First-principles data

According to r²SCAN+rVV10 and r²SCAN, CuZn2AlTe4 (I-42m) has a Raman shift Δν̃ of the most intense peak of 138 cm-1, a % of total integrated Raman intensity in the dominant peak of 60, a Raman efficiency dS/dΩ of the most intense line of 1600 ×10⁻⁹ per cm per sr, a Raman scattering efficiency integrated over the whole spectrum of 2700 ×10⁻⁹ per cm per sr and a Tr(ε∞)/3 of 8.21.
According to DFT-r2SCAN, ClCsO₃U (#11) has a Raman shift Δν̃ of the most intense peak of 795 cm-1, a % of total integrated Raman intensity in the dominant peak of 30, a Raman efficiency dS/dΩ of the most intense line of 320 ×10⁻⁹ per cm per sr, a Raman scattering efficiency integrated over the whole spectrum of 1100 ×10⁻⁹ per cm per sr and a Tr(ε∞)/3 of 3.30.
At the DFT-r2SCAN level, thallous arsenate (Tl₃AsO₄) (#173) shows a Raman shift Δν̃ of the most intense peak of 81 cm-1, a % of total integrated Raman intensity in the dominant peak of 28, a Raman efficiency dS/dΩ of the most intense line of 330 ×10⁻⁹ per cm per sr, a Raman scattering efficiency integrated over the whole spectrum of 1200 ×10⁻⁹ per cm per sr and a Tr(ε∞)/3 of 4.25.
According to DFT-r2SCAN, lithium azide (LiN₃) (#12) has a Raman shift Δν̃ of the most intense peak of 115 cm-1, a % of total integrated Raman intensity in the dominant peak of 45, a Raman efficiency dS/dΩ of the most intense line of 410 ×10⁻⁹ per cm per sr, a Raman scattering efficiency integrated over the whole spectrum of 930 ×10⁻⁹ per cm per sr and a Tr(ε∞)/3 of 2.76.
According to DFT-r2SCAN, B₃CaHO₆ (#33) has a Raman shift Δν̃ of the most intense peak of 3569 cm-1, a % of total integrated Raman intensity in the dominant peak of 33, a Raman efficiency dS/dΩ of the most intense line of 30 ×10⁻⁹ per cm per sr, a Raman scattering efficiency integrated over the whole spectrum of 91 ×10⁻⁹ per cm per sr and a Tr(ε∞)/3 of 2.68.
According to r²SCAN+rVV10 and r²SCAN, YInTe3 (Ama2) has a Raman shift Δν̃ of the most intense peak of 111 cm-1, a % of total integrated Raman intensity in the dominant peak of 32, a Raman efficiency dS/dΩ of the most intense line of 6300 ×10⁻⁹ per cm per sr, a Raman scattering efficiency integrated over the whole spectrum of 20000 ×10⁻⁹ per cm per sr and a Tr(ε∞)/3 of 7.64.
According to r²SCAN+rVV10 and r²SCAN, BiMg₂SbSr (#156) has a Raman shift Δν̃ of the most intense peak of 67 cm-1, a % of total integrated Raman intensity in the dominant peak of 36, a Raman efficiency dS/dΩ of the most intense line of 1200 ×10⁻⁹ per cm per sr, a Raman scattering efficiency integrated over the whole spectrum of 3300 ×10⁻⁹ per cm per sr and a Tr(ε∞)/3 of 9.28.
At the DFT-r2SCAN level, sodium tetrahydroxoborate (NaB(OH)₄) (#19) shows a Raman shift Δν̃ of the most intense peak of 3286 cm-1, a % of total integrated Raman intensity in the dominant peak of 31, a Raman efficiency dS/dΩ of the most intense line of 75 ×10⁻⁹ per cm per sr, a Raman scattering efficiency integrated over the whole spectrum of 240 ×10⁻⁹ per cm per sr and a Tr(ε∞)/3 of 2.28.
At the DFT-r2SCAN level, MgAg2In (Fm-3m) shows a Raman shift Δν̃ of the most intense peak of 85 cm-1.
According to DFT-r2SCAN, silver bismuth tungstate (AgBiW₂O₈) (#82) has a Raman shift Δν̃ of the most intense peak of 902 cm-1, a % of total integrated Raman intensity in the dominant peak of 28, a Raman efficiency dS/dΩ of the most intense line of 860 ×10⁻⁹ per cm per sr, a Raman scattering efficiency integrated over the whole spectrum of 3000 ×10⁻⁹ per cm per sr and a Tr(ε∞)/3 of 5.01.
According to DFT-r2SCAN, O₅Sc₂Ti (#36) has a Raman shift Δν̃ of the most intense peak of 225 cm-1, a % of total integrated Raman intensity in the dominant peak of 25, a Raman efficiency dS/dΩ of the most intense line of 530 ×10⁻⁹ per cm per sr, a Raman scattering efficiency integrated over the whole spectrum of 2100 ×10⁻⁹ per cm per sr and a Tr(ε∞)/3 of 4.40.
According to DFT-r2SCAN, AlIrMgZr (#216) has a Raman shift Δν̃ of the most intense peak of 252 cm-1, a % of total integrated Raman intensity in the dominant peak of 76, a Raman efficiency dS/dΩ of the most intense line of 6400 ×10⁻⁹ per cm per sr, a Raman scattering efficiency integrated over the whole spectrum of 8500 ×10⁻⁹ per cm per sr and a Tr(ε∞)/3 of 17.48.
At the r²SCAN+rVV10 and r²SCAN level, BeTe₄Zn₃ (#215) shows a Raman shift Δν̃ of the most intense peak of 72 cm-1, a % of total integrated Raman intensity in the dominant peak of 62, a Raman efficiency dS/dΩ of the most intense line of 870 ×10⁻⁹ per cm per sr, a Raman scattering efficiency integrated over the whole spectrum of 1400 ×10⁻⁹ per cm per sr and a Tr(ε∞)/3 of 7.58.
At the DFT-r2SCAN level, Ga₂GeNa₂S₆ (#43) shows a Raman shift Δν̃ of the most intense peak of 306 cm-1, a % of total integrated Raman intensity in the dominant peak of 35, a Raman efficiency dS/dΩ of the most intense line of 500 ×10⁻⁹ per cm per sr, a Raman scattering efficiency integrated over the whole spectrum of 1400 ×10⁻⁹ per cm per sr and a Tr(ε∞)/3 of 4.27.
At the r²SCAN+rVV10 and r²SCAN level, BaSrMgBi2 (Cmc21) shows a Raman shift Δν̃ of the most intense peak of 57 cm-1, a % of total integrated Raman intensity in the dominant peak of 20, a Raman efficiency dS/dΩ of the most intense line of 2200 ×10⁻⁹ per cm per sr, a Raman scattering efficiency integrated over the whole spectrum of 11000 ×10⁻⁹ per cm per sr and a Tr(ε∞)/3 of 10.24.
According to DFT-r2SCAN, Ge₆N₈Sr (#44) has a Raman shift Δν̃ of the most intense peak of 608 cm-1, a % of total integrated Raman intensity in the dominant peak of 18, a Raman efficiency dS/dΩ of the most intense line of 120 ×10⁻⁹ per cm per sr, a Raman scattering efficiency integrated over the whole spectrum of 700 ×10⁻⁹ per cm per sr and a Tr(ε∞)/3 of 5.01.
According to DFT-r2SCAN, CaCu₂S₄Sn (#121) has a Raman shift Δν̃ of the most intense peak of 328 cm-1, a % of total integrated Raman intensity in the dominant peak of 50, a Raman efficiency dS/dΩ of the most intense line of 16000 ×10⁻⁹ per cm per sr, a Raman scattering efficiency integrated over the whole spectrum of 32000 ×10⁻⁹ per cm per sr and a Tr(ε∞)/3 of 7.09.
At the r²SCAN+rVV10 and r²SCAN level, As₄Ba₃P₂Sr₃ (#189) shows a Raman shift Δν̃ of the most intense peak of 241 cm-1, a % of total integrated Raman intensity in the dominant peak of 41, a Raman efficiency dS/dΩ of the most intense line of 2000 ×10⁻⁹ per cm per sr, a Raman scattering efficiency integrated over the whole spectrum of 4900 ×10⁻⁹ per cm per sr and a Tr(ε∞)/3 of 7.12.
At the r²SCAN+rVV10 and r²SCAN level, Cd4TeSe2S (I-42m) shows a Raman shift Δν̃ of the most intense peak of 127 cm-1, a % of total integrated Raman intensity in the dominant peak of 41, a Raman efficiency dS/dΩ of the most intense line of 320 ×10⁻⁹ per cm per sr, a Raman scattering efficiency integrated over the whole spectrum of 790 ×10⁻⁹ per cm per sr and a Tr(ε∞)/3 of 6.57.
At the DFT-r2SCAN level, InAl2N3 (Cmc21) shows a Raman shift Δν̃ of the most intense peak of 556 cm-1, a % of total integrated Raman intensity in the dominant peak of 24, a Raman efficiency dS/dΩ of the most intense line of 140 ×10⁻⁹ per cm per sr, a Raman scattering efficiency integrated over the whole spectrum of 560 ×10⁻⁹ per cm per sr and a Tr(ε∞)/3 of 5.06.
According to DFT-r2SCAN, Ba2ScO3F (I4mm) has a Raman shift Δν̃ of the most intense peak of 158 cm-1, a % of total integrated Raman intensity in the dominant peak of 31, a Raman efficiency dS/dΩ of the most intense line of 62 ×10⁻⁹ per cm per sr, a Raman scattering efficiency integrated over the whole spectrum of 200 ×10⁻⁹ per cm per sr and a Tr(ε∞)/3 of 3.67.
At the DFT-r2SCAN level, ordered Mg₀.₅Cd₀.₅S (#8) shows a Raman shift Δν̃ of the most intense peak of 80 cm-1, a % of total integrated Raman intensity in the dominant peak of 41, a Raman efficiency dS/dΩ of the most intense line of 100 ×10⁻⁹ per cm per sr, a Raman scattering efficiency integrated over the whole spectrum of 250 ×10⁻⁹ per cm per sr and a Tr(ε∞)/3 of 4.51.
According to DFT-r2SCAN, YPd2Sb (Fm-3m) has a Raman shift Δν̃ of the most intense peak of 69 cm-1.
Experiment gives Ga2S3 (γ, F-43m) an electronic permittivity of 5.8 (298 K, infrared reflectivity). According to r²SCAN+rVV10 and r²SCAN, digallium trisulfide (Ga₂S₃) (#109) has a Raman shift Δν̃ of the most intense peak of 306 cm-1, a % of total integrated Raman intensity in the dominant peak of 51, a Raman efficiency dS/dΩ of the most intense line of 640 ×10⁻⁹ per cm per sr, a Raman scattering efficiency integrated over the whole spectrum of 1300 ×10⁻⁹ per cm per sr and a Tr(ε∞)/3 of 4.69.
According to DFT-r2SCAN, BLaN₂ (#2) has a Raman shift Δν̃ of the most intense peak of 240 cm-1, a % of total integrated Raman intensity in the dominant peak of 13, a Raman efficiency dS/dΩ of the most intense line of 140 ×10⁻⁹ per cm per sr, a Raman scattering efficiency integrated over the whole spectrum of 1100 ×10⁻⁹ per cm per sr and a Tr(ε∞)/3 of 6.25.
At the DFT-r2SCAN level, ErNa₃O₈V₂ (#14) shows a Raman shift Δν̃ of the most intense peak of 856 cm-1, a % of total integrated Raman intensity in the dominant peak of 23, a Raman efficiency dS/dΩ of the most intense line of 120 ×10⁻⁹ per cm per sr, a Raman scattering efficiency integrated over the whole spectrum of 510 ×10⁻⁹ per cm per sr and a Tr(ε∞)/3 of 3.24.
At the DFT-r2SCAN level, AlF₆LiMg (#150) shows a Raman shift Δν̃ of the most intense peak of 562 cm-1, a % of total integrated Raman intensity in the dominant peak of 42, a Raman efficiency dS/dΩ of the most intense line of 3.6 ×10⁻⁹ per cm per sr, a Raman scattering efficiency integrated over the whole spectrum of 8.7 ×10⁻⁹ per cm per sr and a Tr(ε∞)/3 of 1.97.
At the DFT-r2SCAN level, Ag₂F₈Mg (#14) shows a Raman shift Δν̃ of the most intense peak of 549 cm-1, a % of total integrated Raman intensity in the dominant peak of 57, a Raman efficiency dS/dΩ of the most intense line of 1400 ×10⁻⁹ per cm per sr, a Raman scattering efficiency integrated over the whole spectrum of 2500 ×10⁻⁹ per cm per sr and a Tr(ε∞)/3 of 2.91.
According to DFT-r2SCAN, BeO₂Zn (#122) has a Raman shift Δν̃ of the most intense peak of 570 cm-1, a % of total integrated Raman intensity in the dominant peak of 71, a Raman efficiency dS/dΩ of the most intense line of 75 ×10⁻⁹ per cm per sr, a Raman scattering efficiency integrated over the whole spectrum of 110 ×10⁻⁹ per cm per sr and a Tr(ε∞)/3 of 3.57.
According to DFT-r2SCAN, Ba₂FNbO₉P₂ (#4) has a Raman shift Δν̃ of the most intense peak of 858 cm-1, a % of total integrated Raman intensity in the dominant peak of 13, a Raman efficiency dS/dΩ of the most intense line of 50 ×10⁻⁹ per cm per sr, a Raman scattering efficiency integrated over the whole spectrum of 390 ×10⁻⁹ per cm per sr and a Tr(ε∞)/3 of 2.94.
According to r²SCAN+rVV10 and r²SCAN, SrMg2Bi2 (P-3m1) has a Raman shift Δν̃ of the most intense peak of 89 cm-1, a % of total integrated Raman intensity in the dominant peak of 40, a Raman efficiency dS/dΩ of the most intense line of 1600 ×10⁻⁹ per cm per sr, a Raman scattering efficiency integrated over the whole spectrum of 4000 ×10⁻⁹ per cm per sr and a Tr(ε∞)/3 of 10.23.
At the DFT-r2SCAN level, La₂MoO₆ (#142) shows a Raman shift Δν̃ of the most intense peak of 870 cm-1, a % of total integrated Raman intensity in the dominant peak of 39, a Raman efficiency dS/dΩ of the most intense line of 690 ×10⁻⁹ per cm per sr, a Raman scattering efficiency integrated over the whole spectrum of 1800 ×10⁻⁹ per cm per sr and a Tr(ε∞)/3 of 4.21.